Calculations on an O atom (in C5MoO5; bonded to C, and to W of the surface) of the adsorbed product of the step Mo(CO)6 → Mo(CO)5* + CO* on bare (110)-oriented tungsten surface (0.88 nm⁻² coverage) with PBEsol ΔSCF on r2SCAN+rVV10 geometries (remark: its lab check passed, but had no case like this; the product may have lower forms) yield a core-level O 1s binding energy (from the Fermi level, calibrated to one measured line) of 530.90 eV.

Calculations on an O atom (bonded to Mo) of intact adsorbed MoOCl4 on amorphous HfO$_{2}$ with 6.7 OH groups/nm² (0.84 nm⁻² coverage) with HSE06 ΔSCF on r2SCAN+rVV10 geometries (remark: its lab check passed, but had no case like this; one small patch, and a learned potential made the glass; at best metastable, as a reacted form is lower; a bond of the surface opens; less sure, as electrons probably drifted into a level that the hole pulls down) yield a core-level O 1s binding energy (from the vacuum level of the adsorbate-free surface, calibrated to one measured line) of 536.45 eV and a core-level O 1s binding-energy shift (relative to the substrate's own line) of 2.10 eV.

With LAK ΔSCF on r2SCAN geometries, we obtain for the mean line of the regular O atoms 3 to 5.5 Å from the metal in the amorphous Ta2O5 in a stack of a-Ta$_{2}$O$_{5}$ between two TiN(001) contacts (5.2 extra O/nm²) (remark: one small model of the interface; the oxide's binding energies are probably too high) a core-level O 1s binding energy (from the Fermi level, calibrated to one measured line) of 530.43 eV.

Calculations on an O atom (in C4H10AlO; bonded to C and Al, and to Si of the surface) of reacted AlMe2(OiPr) (split into C4H10AlO (on Co and Si) and CH3 (on Si)) on bare CoSi2(111), ending in a Si-Co-Si trilayer (coverage 0.91 per nm²) with PBEsol ΔSCF on r2SCAN+rVV10 geometries (remark: its lab check passed, but had no case like this; other products may be lower) yield a core-level O 1s binding energy (from the Fermi level, calibrated to one measured line) of 532.53 eV.

With LAK ΔSCF on r2SCAN geometries, we obtain for an O atom (bonded to 2 Hf at 1.96 to 1.99 Å and 1 Ti at 2.06 Å; 2.0 Å into the monoclinic HfO2(010) from the electrode's outer plane) in a stack of monoclinic HfO$_{2}$(010) sandwiched between TiN(001) electrodes (remark: atoms' shifts narrowly missed their lab check; one small model of the interface; the stack has a lower, rebuilt form; the oxide's binding energies are probably too high) a core-level O 1s binding energy (from the Fermi level, calibrated to one measured line) of 531.05 eV.

With r2SCAN ΔSCF on r2SCAN+rVV10 geometries, we obtain for a surface O atom (bonded to 4 Mg, and to W of the adsorbate; 0.5 Å above the adsorbate-free surface's top heavy atom) beside intact adsorbed WF6 on bare MgO (100) substrate (0.71 nm⁻² coverage) (remark: its lab check passed, but had no case like this; a bond of the surface opens; less sure, as electrons probably drifted into a level that the hole pulls down) a core-level O 1s binding energy (from the vacuum level of the adsorbate-free surface, calibrated to one measured line) of 535.59 eV, a core-level O 1s binding-energy shift (relative to the substrate's own line) of 1.72 eV and a final-state (screening) part of the O 1s shift (relative to the substrate's own line) of -0.38 eV.

With r2SCAN ΔSCF on r2SCAN+rVV10 geometries, we obtain for an O atom (in a molecule with no bond to the surface; bonded to S; accepting an H bond from O; one of 2 alike) of intact adsorbed MeSO3H on amorphous SiO$_{2}$ with 4.1 OH groups/nm² (0.69 nm⁻² coverage) (remark: its lab check passed, but had no case like this; one small patch, and a learned potential made the glass; the surface is metastable, as it has a lower form) a core-level O 1s binding energy (from the vacuum level of the adsorbate-free surface, calibrated to one measured line) of 537.82 eV, a core-level O 1s binding-energy shift (relative to the substrate's own line) of -0.38 eV, an initial-state part of the O 1s shift (relative to the substrate's own line) of -0.43 eV and a final-state (screening) part of the O 1s shift (relative to the substrate's own line) of 0.05 eV.

With RPBE ΔSCF on r2SCAN+rVV10 geometries, we obtain for an O atom (bonded to C, and to Si and Ti of the surface) of intact adsorbed CF3COOH on bare C54-phase TiSi$_{2}$(001) (0.64 nm⁻² coverage) (remark: its lab check passed, but had no case like this; the thin slab distorts; the surface is metastable, as it has a lower form) a core-level O 1s binding energy (from the Fermi level, calibrated to one measured line) of 532.23 eV.

With HSE06 ΔSCF on r2SCAN+rVV10 geometries, we obtain for a surface O atom (bonded to 2 Zr, and to Si of the adsorbate; 0.2 Å above the adsorbate-free surface's top heavy atom) beside reacted SiH2I2 (split into H2ISi (on O and Zr) and I (on Zr)) on clean monoclinic ZrO$_{2}$($\bar{1}$11) slab (0.75 nm⁻² coverage) (remark: its lab check passed, but had no case like this; other products may be lower) a core-level O 1s binding energy (from the vacuum level of the adsorbate-free surface, calibrated to one measured line) of 536.37 eV and a core-level O 1s binding-energy shift (relative to the substrate's own line) of 1.19 eV.

Calculations on a surface O atom (bonded to 3 Ir, and to Al of the adsorbate; 0.1 Å above the adsorbate-free surface's top heavy atom) beside intact adsorbed AlMe2Cl on Ir(111), with a quarter layer of O in fcc hollows (2×2) (coverage 0.98 per nm²) with RPBE ΔSCF on r2SCAN+rVV10 geometries (remark: its lab check passed, but had no case like this; at best metastable, as a reacted form is lower) yield a core-level O 1s binding energy (from the Fermi level, calibrated to one measured line) of 530.58 eV.

With r2SCAN ΔSCF on r2SCAN+rVV10 geometries, we obtain for an O atom (bonded to H and C, and to Rh of the surface; donating an H bond to O) of intact adsorbed acetylacetone (enol) on bare Rh(111) (coverage 1.01 per nm²) (remark: its lab check passed, but had no case like this) a core-level O 1s binding energy (from the Fermi level, calibrated to one measured line) of 532.20 eV.

With r2SCAN ΔSCF on r2SCAN+rVV10 geometries, we obtain for an O atom (bonded to C, and to Ti of the surface; accepting an H bond from O) of intact adsorbed hexafluoroacetylacetone (enol) on bare TiN (100) substrate (0.86 nm⁻² coverage) (remark: its lab check passed, but had no case like this; at best metastable, as a reacted form is lower) a core-level O 1s binding energy (from the Fermi level, calibrated to one measured line) of 531.57 eV.

Calculations on an O atom (in C5MoO5; bonded to C; O-C 1.14 Å) of reacted Mo(CO)6 (split into C5MoO5 (on Si) and CO (on Si)) on clean Si(100)-p(2×2) surface with asymmetric dimers (0.85 nm⁻² coverage) with HSE06 ΔSCF on r2SCAN+rVV10 geometries (remark: its lab check passed, but had no case like this; other products may be lower; less sure, as electrons probably drifted into a level that the hole pulls down) yield a core-level O 1s binding energy (from the vacuum level of the adsorbate-free surface, calibrated to one measured line) of 538.79 eV.

With PBEsol ΔSCF on r2SCAN+rVV10 geometries, we obtain for an O atom (in C2H5O; bonded to C, and to Si of the surface) of reacted EtOH (split into C2H5O (on Si) and H (on N)) on bare β-Si$_{3}$N$_{4}$ (0001) surface (0.67 nm⁻² coverage) (remark: its lab check passed, but had no case like this; the surface is metastable, as it has a lower form; other products may be lower) a core-level O 1s binding energy (from the vacuum level of the adsorbate-free surface, calibrated to one measured line) of 537.23 eV.

With PBEsol ΔSCF on r2SCAN+rVV10 geometries, we obtain for a surface O atom (bonded to 3 Al; accepting an H bond from O; 3.0 Å below the adsorbate-free surface's top heavy atom) beside intact adsorbed BH3 on amorphous Al$_{2}$O$_{3}$ with 7.2 OH groups/nm² (0.90 nm⁻² coverage) (remark: its lab check passed, but had no case like this; one small patch, and a learned potential made the glass; the surface is metastable, as it has a lower form; a bond of the surface opens) a core-level O 1s binding energy (from the vacuum level of the adsorbate-free surface, calibrated to one measured line) of 536.02 eV and a core-level O 1s binding-energy shift (relative to the substrate's own line) of -0.02 eV.

Calculations on an O atom (in C5H7O2; bonded to C, and to Zn of the surface; one of 2 alike) of reacted acetylacetone (enol) (split into C5H7O2 (on Zn) and H (on O)) on hydroxylated w-ZnO(0001) with a bridging OH coverage of 5.6 nm⁻² (0.92 nm⁻² coverage) with HSE06 ΔSCF on r2SCAN+rVV10 geometries (remark: the slab has an unscreened polarization field; the slab's own field lowers the top's lines by roughly 0.2 eV against the substrate's; other products may be lower) yield a core-level O 1s binding energy (from the vacuum level of the adsorbate-free surface, calibrated to one measured line) of 534.91 eV and a core-level O 1s binding-energy shift (relative to the substrate's own line) of 1.80 eV.

With RPBE ΔSCF on r2SCAN+rVV10 geometries, we obtain for a surface O atom (bonded to 3 Mo, and to Al of the adsorbate; 0.1 Å above the adsorbate-free surface's top heavy atom) beside intact adsorbed AlEt3 on Mo(110)-(2×1) with 0.5 ML of O in threefold hollow sites (0.89 nm⁻² coverage) (remark: its lab check passed, but had no case like this; at best metastable, as a reacted form is lower) a core-level O 1s binding energy (from the Fermi level, calibrated to one measured line) of 530.77 eV.

With r2SCAN ΔSCF, we obtain for an O atom (bonded to 1 Ti at 1.77 Å and 1 Zr at 2.01 Å with an angle of 137°; 2.0 Å into the amorphous ZrO2 from the electrode's outer plane) in a stack of amorphous ZrO2 between TiN(001) electrodes with 5.2 more O per nm² (remark: atoms' shifts narrowly missed their lab check; one small model of the interface; the oxide's binding energies are probably too high) a core-level O 1s binding energy (from the Fermi level, calibrated to one measured line) of 529.69 eV.

Calculations on a surface O atom (bonded to H and Si, and to Al of the adsorbate; donating an H bond to O; 0.1 Å above the adsorbate-free surface's top heavy atom) beside intact adsorbed AlMe2Cl on 4H-SiC(0001) surface functionalized with one OH at each top-layer Si site (1.02 nm⁻² coverage) with HSE06 ΔSCF on r2SCAN+rVV10 geometries (remark: its lab check passed, but had no case like this; an idealized termination) yield a core-level O 1s binding energy (from the vacuum level of the adsorbate-free surface, calibrated to one measured line) of 537.48 eV.

With r2SCAN ΔSCF on r2SCAN+rVV10 geometries, we obtain for bare Cu2O(111) (remark: its lab check passed, but had no case like this; another termination may be more stable; the surface is metastable, as it has a lower form) a core-level O 1s binding energy (interior line, about 4 Å deep, from the vacuum level, calibrated to one measured line) of 535.73 eV.

Calculations on an O atom (in C5H8InO3; bonded to H and In; accepting an H bond from O) of the adsorbed product of the step O-In(acac)2* + H2O → O-In(OH)(acac)* + Hacac (earlier: In(acac)3 binds at O-H and loses acac as Hacac) on amorphous InGaZnO4 with 6.9 OH per nm² (coverage 0.86 per nm²) with r2SCAN ΔSCF on r2SCAN+rVV10 geometries (remark: its lab check passed, but had no case like this; one small patch, and a learned potential made the glass; the surface is metastable, as it has a lower form; the product may have lower forms) yield a core-level O 1s binding energy (from the vacuum level of the adsorbate-free surface, calibrated to one measured line) of 535.90 eV, a core-level O 1s binding-energy shift (relative to the substrate's own line) of 1.35 eV, an initial-state part of the O 1s shift (relative to the substrate's own line) of -0.18 eV and a final-state (screening) part of the O 1s shift (relative to the substrate's own line) of 1.53 eV.

With PBEsol ΔSCF on r2SCAN geometries, we obtain for an O atom (bonded to 1 Al at 1.82 Å, 1 W at 2.13 Å and 1 Zr at 2.18 Å; bonded to the added Al; 2.0 Å into the orthorhombic Hf0.5Zr0.5O2 from the electrode's outer plane that the polarization points towards) at Al on Zr's site (3.1 Å into the orthorhombic Hf0.5Zr0.5O2 from the electrode's outer plane that the polarization points towards) in a stack of orthorhombic Hf0.5Zr0.5O2 between W(001) electrodes with 6.0 more O per nm² (remark: atoms' shifts narrowly missed their lab check; one small model of the interface; the stack has a lower, rebuilt form; the oxide's binding energies are probably too high) a core-level O 1s binding energy (from the Fermi level, calibrated to one measured line) of 530.23 eV.

With PBEsol ΔSCF on r2SCAN+rVV10 geometries, we obtain for an O atom (in C5H7O2; bonded to C, and to Ru of the surface; O-C 1.31 Å, O-surface Ru 2.03 Å) of the adsorbed product of the step Cu(acac)2 → Cu(acac)* + acac* on bare (0001)-oriented ruthenium surface (0.99 nm⁻² coverage) (remark: its lab check passed, but had no case like this; the product may have lower forms) a core-level O 1s binding energy (from the Fermi level, calibrated to one measured line) of 530.69 eV.

With PBEsol ΔSCF on r2SCAN geometries, we obtain for an O atom (bonded to 3 Hf at 2.09 to 2.33 Å and 1 Ta at 2.10 Å; 2.0 Å into the amorphous HfO2 from the electrode's outer plane) in a stack of a-HfO$_{2}$ between two TaN(001) contacts (4.8 extra O/nm²) (remark: atoms' shifts narrowly missed their lab check; one small model of the interface; the stack has a lower, rebuilt form; the oxide's binding energies are probably too high) a core-level O 1s binding energy (from the Fermi level, calibrated to one measured line) of 531.20 eV.